{"formula": "wurtzite AlN", "sg": "P63mc", "case": "B on Al's site next to interstitial H, charge 0, spin 1/2, about Cs symmetry, nucleus: Al with 4 N at 1.87 to 1.93 Å, 3.1 Å from the atom with the most spin, mean of 2 alike", "xc": "PBEsol on HSE06 geometries", "remark": "this charge is never the stable one", "quadrupole coupling eQVzz/h of ²⁷Al [MHz]": 2.94, "net spin on the atom (in its Voronoi cell) [electrons]": 0.012}